Computed values

DFT-PBEsol run on epsilon-FeSi [P213, cubic], +2% biaxial strain in the (001) plane finished: elastic strain energy = 11.52 meV atom⁻¹, direction-averaged in-plane stress σip (positive for tension) = 8.435 GPa
DFT (r2SCAN) run on Cu3SbTe4 [P-43m, cubic] finished: density of states N(E) averaged over approximately EF ± 0.4 eV = 0.414 states/eV per atom, max. Γ phonon freq. (computed cell) = 174.1 cm⁻¹
DFT-PBEsol run on CsNbI6 [R-3m] finished: volume = 46.2 Å³/atom
PBEsol+SOC run on TiNbAl [P63/mmc, hexagonal] finished: density of states N(E) averaged over approximately EF ± 0.2 eV = 0.473 states/eV per atom
PET-OMAD-S (machine-learned potential) run on Ga5P4Sb [Imm2, orthorhombic] finished: volume = 21.5 Å³/atom
DFT-PBEsol run on TiCrSi4C6 [Pmm2] finished: longitudinal sound speed in the polycrystalline material = 9.424 km/s, transverse acoustic velocity vT in polycrystalline form = 5.061 km/s, Debye characteristic temperature from elastic data = 762.0 K
DFT (r2SCAN) run on LaAuPd2 [R3m, rhombohedral], on the lattice of LaAuCu2 finished: minimum optical phonon frequency ω_min at the Γ point (imaginary modes negative) = 55.96 cm⁻¹
hybrid DFT (HSE06) run on Al2SiSe [I-42d], on the lattice of Al2SiTe finished: calculated minimum direct energy gap = 1.988 eV